tetragonal SrZn2Bi2 (I4/mmm) by r2SCAN+rVV10 -> L* 79, CIE 1976 a* coordinate -2, yellowness (b*) -2, C* (CIELAB color) 2
tetragonal Mg4RhIn3 (P4/mmm) by r²SCAN -> L* 88, CIE 1976 a* coordinate 6, yellowness (b*) -1, C* (CIELAB color) 6
tetragonal Pt5CdSb (P4/mmm) by r²SCAN -> L* 86, CIE 1976 a* coordinate -1, yellowness (b*) 3, C* (CIELAB color) 3
Sc6C2AsSe3 (C2/m) by r²SCAN -> L* 69, CIE 1976 a* coordinate -2, yellowness (b*) 5, C* (CIELAB color) 5
orthorhombic ordered Ta0.5Nb0.5PdB (Amm2) by r²SCAN -> L* 79, CIE 1976 a* coordinate -2, yellowness (b*) 2, C* (CIELAB color) 2
Y2Cu3Ga (Imm2) by r²SCAN -> L* 84, CIE 1976 a* coordinate -4, yellowness (b*) 20, C* (CIELAB color) 21
orthorhombic HfCu6Ga6 (Immm) by r²SCAN -> L* 80, CIE 1976 a* coordinate 2, yellowness (b*) -1, C* (CIELAB color) 2
HfZr5N5 (C2/m) by r²SCAN -> L* 83, CIE 1976 a* coordinate 0.00, yellowness (b*) 6, C* (CIELAB color) 6
tetragonal TiRhGa5 (P4/mmm) by r²SCAN -> L* 77, CIE 1976 a* coordinate -3, yellowness (b*) 4, C* (CIELAB color) 5
tetragonal LaMgGa3 (I-4m2) by r²SCAN -> L* 80, CIE 1976 a* coordinate 0.00, yellowness (b*) -1, C* (CIELAB color) 1
LaScNi2Al4 (Amm2) by r²SCAN -> L* 78, CIE 1976 a* coordinate 0.00, yellowness (b*) 2, C* (CIELAB color) 2
tetragonal Zr4IrCu (I422) by r²SCAN -> L* 80, CIE 1976 a* coordinate 1, yellowness (b*) 2, C* (CIELAB color) 2
tetragonal LaAu8Zn4 (I4/mmm) by r²SCAN -> L* 88, CIE 1976 a* coordinate 1, yellowness (b*) 8, C* (CIELAB color) 8
BaPd3Ag9 (C2/m) by r²SCAN -> L* 79, CIE 1976 a* coordinate 3, yellowness (b*) 6, C* (CIELAB color) 7
orthorhombic Cu3TiTe2S2 (Cmm2) by r²SCAN -> L* 63, CIE 1976 a* coordinate -9, yellowness (b*) -2, C* (CIELAB color) 9
cubic Ca3Ir4Si4 (I-43m) by r²SCAN -> L* 66, CIE 1976 a* coordinate 6, yellowness (b*) 0.00, C* (CIELAB color) 6
tetragonal ordered BaIn1.5Al2.5 (P-4m2) by r²SCAN -> L* 83, CIE 1976 a* coordinate -1, yellowness (b*) -2, C* (CIELAB color) 2
hexagonal NbVGaC (P6_3mc) by r²SCAN -> L* 76, CIE 1976 a* coordinate -1, yellowness (b*) -3, C* (CIELAB color) 3
monoclinic Zr8ON2 (C2/m) by r²SCAN -> L* 77, CIE 1976 a* coordinate 0.00, yellowness (b*) 1, C* (CIELAB color) 1
orthorhombic CaMg2Sn3 (Cmmm) by r²SCAN -> L* 85, CIE 1976 a* coordinate 3, yellowness (b*) -1, C* (CIELAB color) 3
tetragonal Cs2Hg2SnCl4 (I4/mmm) by r2SCAN+rVV10 -> L* 65, CIE 1976 a* coordinate 12, yellowness (b*) 25, C* (CIELAB color) 27
WPd6Al (P4/mmm) by r²SCAN -> L* 85, CIE 1976 a* coordinate -4, yellowness (b*) 1, C* (CIELAB color) 4
Sr2MgNiSn6 (P-3m1) by r²SCAN -> L* 81, CIE 1976 a* coordinate 2, yellowness (b*) -1, C* (CIELAB color) 3
monoclinic Ag3Sn4 (C2/m) by r²SCAN -> L* 91, CIE 1976 a* coordinate -1, yellowness (b*) 4, C* (CIELAB color) 4
orthorhombic NiRu4Ir (Amm2) by r²SCAN -> L* 87, CIE 1976 a* coordinate 0.00, yellowness (b*) -1, C* (CIELAB color) 1
rhombohedral LaHf4Se8 (R-3m) by r2SCAN+rVV10 -> L* 65, CIE 1976 a* coordinate -11, yellowness (b*) -4, C* (CIELAB color) 12
Mg6PtSn2 (Immm) by r²SCAN -> L* 71, CIE 1976 a* coordinate 7, yellowness (b*) -8, C* (CIELAB color) 11
tetragonal CaRuAsF (P4/nmm) by r²SCAN -> L* 74, CIE 1976 a* coordinate -8, yellowness (b*) 9, C* (CIELAB color) 12
monoclinic Mg2Au3Zn4 (C2/m) by r²SCAN -> L* 89, CIE 1976 a* coordinate -1, yellowness (b*) 2, C* (CIELAB color) 3
Zr2RuGa3 (P63/mmc) by r²SCAN -> L* 76, CIE 1976 a* coordinate 1, yellowness (b*) 2, C* (CIELAB color) 3
orthorhombic TaNiRuRh (Pmmm) by r²SCAN -> L* 83, CIE 1976 a* coordinate -2, yellowness (b*) 0.00, C* (CIELAB color) 2
tetragonal Ni3PtSi2 (P4mm) by r²SCAN -> L* 77, CIE 1976 a* coordinate 0.00, yellowness (b*) 3, C* (CIELAB color) 3